DFT results

With DFT-r2SCAN, we obtain for cubic ZrRuAl3 (Pm-3m, no. 221) a formation energy from the elements of -0.63 eV atom⁻¹.
With DFT-r2SCAN, we obtain for hexagonal Ti2Cu3Al (P6_3/mmc, no. 194) a formation energy from the elements of -0.28 eV atom⁻¹.
Calculations on orthorhombic Fe2HfIn (Pmma, no. 51) with DFT-r2SCAN yield a formation energy from the elements of -0.10 eV atom⁻¹.
Calculations on monoclinic K2In3Cl8 (C2/m, no. 12) with r²SCAN+rVV10 yield a formation energy from the elements of -1.60 eV atom⁻¹.
Calculations on tetragonal BaAu2GaGe (P4/nmm, no. 129) with DFT-r2SCAN yield a formation energy from the elements of -0.58 eV atom⁻¹.
With r²SCAN+rVV10, we obtain for monoclinic ZnSnBr4 (C2/c, no. 15) a formation energy from the elements of -0.86 eV atom⁻¹.
Calculations on orthorhombic LiCe2HfS5 (Cmc2_1, no. 36) with DFT-r2SCAN yield a formation energy from the elements of -2.07 eV atom⁻¹.
Calculations on tetragonal La2MgPd4Sn3 (P-4m2, no. 115) with DFT-r2SCAN yield a formation energy from the elements of -0.85 eV atom⁻¹.
Calculations on monoclinic Sr4Pd2Ag (Cm, no. 8) with DFT-r2SCAN yield a formation energy from the elements of -0.44 eV atom⁻¹.
With r²SCAN+rVV10, we obtain for tetragonal UBr4F (I4/m, no. 87) a formation energy from the elements of -1.88 eV atom⁻¹.
With DFT-r2SCAN, we obtain for trigonal Ir2Ga3 (P-3m1, no. 164) a formation energy from the elements of -0.42 eV atom⁻¹.
Calculations on monoclinic TaPdAu4 (C2/m, no. 12) with DFT-r2SCAN yield a formation energy from the elements of -0.09 eV atom⁻¹.
With DFT-r2SCAN, we obtain for BiGaWO6 (P-31c) a formation energy from the elements of -1.96 eV atom⁻¹.
With DFT-r2SCAN, we obtain for orthorhombic Rh2InSi (Pmmn, no. 59) a formation energy from the elements of -0.69 eV atom⁻¹.
Calculations on hexagonal PrMgPt (P-62m, no. 189) with DFT-r2SCAN yield a formation energy from the elements of -0.93 eV atom⁻¹.
With DFT-r2SCAN, we obtain for cubic GdB12 (Fm-3m, no. 225) a formation energy from the elements of -0.25 eV atom⁻¹.
Calculations on tetragonal La2Ce2H9 (I4/mmm, no. 139) with DFT-r2SCAN yield a formation energy from the elements of -0.70 eV atom⁻¹.
Calculations on monoclinic NiTeSe3 (C2/m, no. 12) with DFT-r2SCAN yield a formation energy from the elements of -0.07 eV atom⁻¹.
Calculations on orthorhombic BaCoGa4 (Pmma, no. 51) with DFT-r2SCAN yield a formation energy from the elements of -0.34 eV atom⁻¹.
Calculations on Rb12O5F2 (C2/m) with r²SCAN+rVV10 yield a formation energy from the elements of -1.45 eV atom⁻¹.
Calculations on Tb6IrBr10 (P-1) with r²SCAN+rVV10 yield a formation energy from the elements of -1.88 eV atom⁻¹.
With DFT-r2SCAN, we obtain for perovskite-type ErRh3B a formation energy from the elements of -0.88 eV atom⁻¹.
With DFT-r2SCAN, we obtain for hexagonal Sc4C2SbS (P-6m2, no. 187) a formation energy from the elements of -1.21 eV atom⁻¹.
With r²SCAN+U, we obtain for rhombohedral K2AgFeF6 (R-3, no. 148) a formation energy from the elements of -2.57 eV atom⁻¹.